DFT results

formula, space group, system, method, remark, surface energy [J/m2]
Nb₅GaSn₂(001) slab, "C2/c, no. 15", 11.5 Å slab, HSE, doubtful: it includes the strain energy of another functional's geometry, 1.96
SrAuCuGe2, I-4m2, "(100) surface, 10.9 Å film", mBEEF, doubtful: it includes the strain energy of another functional's geometry, 0.90
Co₃Pt₄Ni(100) slab, "I4/mmm, no. 139", 7.5 Å slab, r²SCAN, -, 2.20
ordered HgSe₀.₆Te₀.₄(100) slab, "Imm2, no. 44", 8.9 Å slab, GGA-PBEsol, "doubtful: the cells may differ in a second way, such as a distortion that only some of them made, so their differences needn't come from the stated change", 0.17